First-principles data

BiSbTe₂S (R3m) was studied in r2SCAN+SOC, where its valence-band spin splitting equals 68 meV, its valence-band spin-splitting constant equals 2.1 eV Å, its spin-splitting energy ΔE (CB) equals 94 meV and its conduction-band spin-splitting constant α equals 2.9 eV Å. Rb₃Y(AsO₄)₂ (P3̄m1) was studied in r2SCAN+SOC, where its valence-band spin splitting equals 0.00 meV, its valence-band spin-splitting constant equals 0.00 eV Å, its spin-splitting energy ΔE (CB) equals 0.00 meV and its conduction-band spin-splitting constant α equals 0.00 eV Å. Zr₃Pd₃Sb₄ (I4̄3d) was studied in r2SCAN+SOC, where its valence-band spin splitting equals 1 meV and its spin-splitting energy ΔE (CB) equals 0.00 meV. CsLaPo₂ (R3̄m) was studied in r2SCAN+SOC, where its valence-band spin splitting equals 0.00 meV, its valence-band spin-splitting constant equals 0.00 eV Å, its spin-splitting energy ΔE (CB) equals 0.00 meV and its conduction-band spin-splitting constant α equals 0.00 eV Å. (NH4)2NbOF5 (C2/c) was studied in r2SCAN+SOC, where its valence-band spin splitting equals 0.00 meV, its valence-band spin-splitting constant equals 0.00 eV Å, its spin-splitting energy ΔE (CB) equals 0.00 meV and its conduction-band spin-splitting constant α equals 0.00 eV Å. In₂Mo₂O₇(SeO₃)₂·H₂O (C2/c) was studied in r2SCAN+SOC, where its valence-band spin splitting equals 0.00 meV, its valence-band spin-splitting constant equals 0.00 eV Å, its spin-splitting energy ΔE (CB) equals 0.00 meV and its conduction-band spin-splitting constant α equals 0.00 eV Å. Na2BaMg(PO4)2 (P-3m1) was studied in r2SCAN+SOC, where its valence-band spin splitting equals 0.00 meV, its valence-band spin-splitting constant equals 0.00 eV Å, its spin-splitting energy ΔE (CB) equals 0.00 meV and its conduction-band spin-splitting constant α equals 0.00 eV Å. Within r2SCAN+SOC, strontium dioxide (P4₂/mnm) is found to have a valence-band spin splitting of 0.00 meV, a valence-band spin-splitting constant of 0.00 eV Å, a spin-splitting energy ΔE (CB) of 0.00 meV and a conduction-band spin-splitting constant α of 0.00 eV Å. Within r2SCAN+SOC, KGe₃As₃ (Pnma) is found to have a valence-band spin splitting of 0.00 meV, a valence-band spin-splitting constant of 0.00 eV Å, a spin-splitting energy ΔE (CB) of 0.00 meV and a conduction-band spin-splitting constant α of 0.00 eV Å. Sc₂WH₆ (Fm3̄m) was studied in r2SCAN+SOC, where its valence-band spin splitting equals 0.00 meV, its valence-band spin-splitting constant equals 0.00 eV Å, its spin-splitting energy ΔE (CB) equals 0.00 meV and its conduction-band spin-splitting constant α equals 0.00 eV Å. C₆H₈O₄ (P1) was studied in r2SCAN+SOC, where its valence-band spin splitting equals 0.00 meV and its spin-splitting energy ΔE (CB) equals 0.00 meV. ordered NaGa₀.₅Al₀.₅O₂ (I4̄) was studied in r2SCAN+SOC, where its valence-band spin splitting equals 0.00 meV and its spin-splitting energy ΔE (CB) equals 0.00 meV.